Calculated properties

Within SOGGA, In4P3Sb in Amm2 (+1.5% biaxial strain in the (100) plane, other dimensions held) is found to have an E_strained − E_unstrained of 5.276 meV/atom and a mean in-plane stress σ∥ (positive = tensile) of 2.014 GPa.
Within DFT (r2SCAN), CuIn₃Sb₂Te₂ in P-4m2 (ε_[100] = -3%, uniaxial) is found to have an E_strained − E_unstrained of 5.799 meV/atom and a uniaxial stress (+ tensile, − compressive) of -1.886 GPa.
rutile SnO2 in P42/mnm (-3.6% biaxial strain in the (100) plane, other dimensions held) was studied in DFT (r2SCAN), where its E_strained − E_unstrained equals 50.67 meV/atom and its mean in-plane stress σ∥ (positive = tensile) equals -19.11 GPa.
TiRh3 in Pm-3m (+3% uniaxial strain along [111]) was studied in PET-MAD-S 1.6 (machine-learned potential), where its E_strained − E_unstrained equals 14.26 meV/atom and its uniaxial stress (+ tensile, − compressive) equals 10.58 GPa.
Within DFT (LDA), 2H-SnS2 in P-3m1 (-4.5% biaxial strain in the (0001) plane, other dimensions held) is found to have an E_strained − E_unstrained of 52.91 meV/atom and a mean in-plane stress σ∥ (positive = tensile) of -9.563 GPa.
Within DFT (LDA), Sn6STe5 in P-3m1 (-4.5% biaxial strain in the (10-10) plane) (remark: doubtful) is found to have an E_strained − E_unstrained of 27.82 meV/atom.
InAl₃N₂As₂ in P3m1 ([1-100], [11-20] shear strain component = +1.2%) was studied in MACE-MPA-0 (machine-learned potential), where its E_strained − E_unstrained equals 0.188 meV/atom and its τ equals 0.281 GPa.
Within DFT (r2SCAN), Na₂Pd₃O₄ in Immm (ε_[001] = +2%, uniaxial) is found to have an E_strained − E_unstrained of 1.574 meV/atom and a uniaxial stress (+ tensile, − compressive) of 2.031 GPa.
Ti3TaNb2W3Al3 in Imm2 (+2% biaxial strain in the (001) plane, other dimensions held) was studied in DFT (r2SCAN), where its E_strained − E_unstrained equals 15.33 meV/atom and its mean in-plane stress σ∥ (positive = tensile) equals 7.202 GPa.
Within PET-MAD-S 1.6 (machine-learned potential), La4Se3O4 in Amm2 (-2.4% biaxial strain in the (010) plane) is found to have an E_strained − E_unstrained of 10.82 meV/atom and a mean in-plane stress σ∥ (positive = tensile) of -3.560 GPa.
CaBi₂O₆ in P-31m ((0001) in-plane biaxial strain of +0.5%) was studied in MACE-MPA-0 (machine-learned potential), where its E_strained − E_unstrained equals 0.544 meV/atom and its mean in-plane stress σ∥ (positive = tensile) equals 1.123 GPa.
HgTe in P4₂/mnm ((001) in-plane biaxial strain of +1%) was studied in SevenNet-0 (machine-learned potential), where its E_strained − E_unstrained equals 0.758 meV/atom and its mean in-plane stress σ∥ (positive = tensile) equals 0.313 GPa.